Simulation summary

Within DFT (r2SCAN), bismuth replacing tin (site 2 of 3) in Pb$_3$Sn$_3$SSe$_5$ [No. 156] (1/12 substitution) is found to have a lattice constant a of 4.290 Å, a lattice constant c of 21.15 Å, a mean distance from the doped site to its 6 nearest neighbours of 2.941 Å and a change in volume per atom of -0.226 %.